Computed values

transition-state theory on optB88-vdW//r2SCAN+rVV10 (no better than guessing on published processes) run on bare W(110) versus amorphous Si3N4 with 4.3 F and 4.3 NH per nm², initial uptake of tetrakis(dimethylamido)hafnium after the inhibitor aniline (100 Pa; a full layer wherever it stays), under 10 Pa of precursor (remark: r2SCAN+rVV10 missed its lab check on sticking probabilities; first steps on ideal surfaces, not a film's selectivity; one patch of a glass that a learned potential made; the slab has a lower form; this approach missed its lab check on selectivity; uptake on W(110) is rough) finished: log10 of the uptake rate on W(110) over that on fluorinated Si3N4 (150 °C) = -3.8